Calculated properties

formula & space group & method & remark & E$_{form}$ [eV atom⁻¹] \\
\hline
Ru2PN3 & Pm & DFT (r2SCAN) & doubtful & 0.08 \\
intermetallic Rh$_{3}$In & I4/mmm, #139 & hybrid DFT (HSE06) & doubtful: it includes the strain energy of another functional's geometry & -0.31 \\